With DFT (LDA), we obtain for the (001) surface plane of SrGeSe3 [C2/m] (18.8-Å-thick slab) (remark: doubtful: it includes the strain energy of another functional's geometry) a γ_surf of 0.27 J m-2. With MS-B86bl, we obtain for the (110) surface plane of Cd2OS [Cmc21] (7.0-Å-thick slab) (remark: doubtful: it includes the strain energy of another functional's geometry) a γ_surf of 0.21 J m-2. With DFT-PBEsol, we obtain for Bi4Ni3CoZr4 [P-43m] a volume per atom of 19.7 Å³ per atom. Calculations on the (100) surface of Ba2SrFeO6 [I4/m] (11.8 Å film) with HSEsol yield a largest local magnetic moment (spin contribution) of 2.723 Bohr magnetons. With DFT-PBEsol, we obtain for the (100) surface plane of Al3V5 [I4/mmm] (7.3-Å-thick slab) a γ_surf of 2.16 J m-2. With sX-LDA, we obtain for Cu3Au-type Ir3Ta a computed energy band gap of 0.00 eV. Calculations on Mg2Ba2AsPO [Cmcm] with rSCAN (remark: doubtful: it includes the strain energy of another functional's geometry) yield a Ba2Mg2As2O–Ba2Mg2P2O mixing energy (I4/mmm endmembers as reference) of 3.265 meV atom⁻¹. With DFT (LDA), we obtain for the (10-11) surface plane of Cr6Ti7 [R-3m] (12.3-Å-thick slab) an electronic DOS in a window of about ±0.2 eV centered on the Fermi energy of 1.199 states/eV per atom.